Calculated properties

DFT-r2SCAN run on V7O3 (space group C2/m), nonmagnetic calculation finished: bulk modulus B0 = 241 GPa
DFT-r2SCAN run on Pd3Au4Sn (space group P4mm) finished: bulk modulus B0 = 152 GPa
DFT-r2SCAN run on KIr2SbAs (space group P4/nmm) finished: bulk modulus B0 = 52 GPa
DFT-r2SCAN run on TaV2B4 (space group Immm) finished: bulk modulus B0 = 299 GPa
DFT-r2SCAN run on LiLaSn (space group P6_3/mmc) finished: bulk modulus B0 = 48 GPa
DFT-r2SCAN run on NaSnN (space group P6_3mc) finished: bulk modulus B0 = 58 GPa
r2SCAN+U run on Co3Al3Cr2O12 (space group R3) finished: bulk modulus B0 = 241 GPa
DFT-r2SCAN run on potassium lutetium sulfide (space group P6_3/mmc) finished: bulk modulus B0 = 49 GPa
DFT-r2SCAN run on WRe2B6 (space group Cmcm) finished: bulk modulus B0 = 344 GPa
DFT-r2SCAN run on Sr2Ni3CuP4 (space group P-4m2), nonmagnetic calculation finished: bulk modulus B0 = 76 GPa
DFT-r2SCAN run on zinc-blende indium phosphide finished: bulk modulus B0 = 68 GPa; vs lab value: bulk modulus 73 GPa
DFT-r2SCAN run on GdPtZn2 (space group I4/mmm) finished: bulk modulus B0 = 116 GPa
DFT-r2SCAN run on LuZrHgGa2 (space group Pmc21) finished: bulk modulus B0 = 96 GPa
DFT-r2SCAN run on LaMgIn (space group P63/mmc), no spin finished: bulk modulus B0 = 48 GPa
DFT-r2SCAN run on CaAuAl (space group Pnma) finished: bulk modulus B0 = 74 GPa
r2SCAN+rVV10 run on NaTlTe2 (space group P6_3/mmc) finished: bulk modulus B0 = 20 GPa
DFT-r2SCAN run on MgCuBe (space group P4122) finished: bulk modulus B0 = 98 GPa
DFT-r2SCAN run on LaRuSi (space group P4/nmm) finished: bulk modulus B0 = 70 GPa
DFT-r2SCAN run on GdRu4Sn6 (space group I-42m) finished: bulk modulus B0 = 130 GPa
DFT-r2SCAN run on LaPd2Sn2 (space group P4/nmm) finished: bulk modulus B0 = 100 GPa
DFT-r2SCAN run on LiPdBe (space group P4mm) finished: bulk modulus B0 = 50 GPa
DFT-r2SCAN run on T2-phase Ta5GeB2 finished: bulk modulus B0 = 249 GPa
DFT-r2SCAN run on NaBeAlO3 (space group Cc) finished: bulk modulus B0 = 142 GPa
r2SCAN+rVV10 run on BiReO4 (space group Cmcm) finished: bulk modulus B0 = 152 GPa
DFT-PBE run on NaReO4 (space group F-43m) finished: bulk modulus B0 = 14 GPa
DFT-PBE run on A15 Cr3Ge finished: bulk modulus B0 = 231 GPa
DFT-r2SCAN run on Ra2CePaO6 (space group C2/m) finished: bulk modulus B0 = 113 GPa
DFT-r2SCAN run on LuIn3 (space group Pm-3m) finished: bulk modulus B0 = 62 GPa
DFT-r2SCAN run on BaCaAlF7 (space group C2/m) finished: bulk modulus B0 = 68 GPa
DFT-r2SCAN run on VCoP (space group Pnma) finished: bulk modulus B0 = 214 GPa
r2SCAN+rVV10 run on Rb2Sn2O5 (space group C2/m) finished: bulk modulus B0 = 59 GPa
DFT-PBE run on La3Cr4O12 (space group Pmmm) finished: bulk modulus B0 = 183 GPa